First-principles data

r2SCAN run on Mg2ZnO3 (P-3m1), -0.8% uniaxial strain along [1-100] finished: me* = 0.34 m_0
BLYP+D3 run on Mg2Zn2S3Se (P3m1), +1.6% isotropic strain within the (10-10) plane finished: me* = 0.20 m_0
PBEsol run on zinc metasilicate (Imm2), +2.4% [100] uniaxial strain finished: me* = 0.32 m_0
PBE run on Cs2TeBr3I3 (R3m) (remark: doubtful) finished: me* = 0.34 m_0
revPBE run on LiAgCSe3 (Cc) finished: me* = 1.57 m_0
GLLB-SC run on zirconium tetrabromide (P2/c), under biaxial strain of +3% in the (001) plane, other dimensions fixed (remark: doubtful) finished: me* = 3.00 m_0
PBE+D3 run on K2Ag2SeTe (P4mm) finished: me* = 0.15 m_0
PBE run on cubic spinel zinc thioaluminate, +0.8% [110] uniaxial strain finished: me* = 0.36 m_0